Calculated properties

At the DFT-PBEsol level, trigonal F$_{6}$HfLiRb (space group P312, no. 149) shows an average electron effective mass of 0.61 m0.

According to DFT-PBEsol, tetragonal ClO$_{2}$PbY (space group I4mm, no. 107) has an average electron effective mass of 0.51 m0.

According to DFT (r2SCAN), rhombohedral H$_{6}$IrLa (space group R$\bar{3}$m, no. 166) has an average electron effective mass of 0.70 m0.

At the WC level, monoclinic As$_{2}$InNaO$_{7}$ (space group C2, no. 5) shows an average electron effective mass of 0.33 m0.

According to DFT-PBEsol, monoclinic CdO$_{6}$Ta$_{2}$ (space group C2/m, no. 12) has an average electron effective mass of 0.90 m0.

At the EV93 level, tetragonal GaLiS$_{2}$ (space group I$\bar{4}$2d, no. 122) shows an average electron effective mass of 0.50 m0.

At the r2SCAN+D3(BJ) level, Cd3BeSeTe3 (space group R3m) shows an average electron effective mass of 0.12 m0.

At the r2SCAN+D3(BJ) level, orthorhombic BrILaO$_{2}$Y (space group Imm2, no. 44) (remark: doubtful) shows an average electron effective mass of 0.97 m0.

According to DFT-PBEsol, Sn2Se3S (space group C2) has an average electron effective mass of 0.19 m0.

According to r2SCAN+rVV10, LaTlSSe (space group P-6m2) has an average electron effective mass of 1.03 m0.

At the DFT-PBEsol level, orthorhombic Br$_{2}$CaCl$_{2}$Li$_{2}$ (space group Cmmm, no. 65) shows an average electron effective mass of 0.64 m0.

According to DFT (r2SCAN), tetragonal ordered RbLiTe$_{0.75}$Se$_{0.25}$ (space group I4mm, no. 107) has an average electron effective mass of 0.27 m0.

According to DFT (r2SCAN), tetragonal CuRbSe (space group I4/mmm, no. 139) has an average electron effective mass of 0.51 m0.

At the DFT (r2SCAN) level, rhombohedral KLiSbTl (space group R3m, no. 160) shows an average electron effective mass of 0.29 m0.

According to DFT (r2SCAN), monoclinic ordered In$_{0.2}$Ga$_{0.8}$Sb$_{0.4}$P$_{0.6}$ (space group Cm, no. 8) has an average electron effective mass of 0.08 m0.

At the DFT-PBEsol level, rhombohedral ordered MgSn$_{0.5}$Ge$_{0.5}$S$_{3}$ (space group R3, no. 146) (remark: doubtful) shows an average electron effective mass of 0.16 m0.

At the DFT-PBEsol level, trigonal SeTe$_{5}$Zn$_{6}$ (space group P3m1, no. 156) shows an average electron effective mass of 0.11 m0.

According to rVV10, rhombohedral Sb$_{3}$ScSe$_{6}$ (space group R3m, no. 160) has an average electron effective mass of 0.27 m0.

At the GLLB-SC level, monoclinic I$_{3}$Mg$_{3}$P (space group Pm, no. 6) shows an average electron effective mass of 0.27 m0.

According to r2SCAN+rVV10, In2Ga2AlN5 (space group R3m) has an average electron effective mass of 0.12 m0.

At the DFT (r2SCAN) level, tetragonal Al$_{5}$As$_{3}$N$_{2}$ (space group I$\bar{4}$m2, no. 119) shows an average electron effective mass of 0.35 m0.

At the N12 level, ThSe2Cl2 (space group C2/m) shows an average electron effective mass of 0.49 m0.

At the AM05 level, rhombohedral H$_{4}$TeY$_{2}$ (space group R$\bar{3}$m, no. 166) (remark: doubtful) shows an average electron effective mass of 0.56 m0.

According to MS2, tetragonal BiI$_{2}$O$_{2}$Y (space group P4mm, no. 99) has an average electron effective mass of 0.26 m0.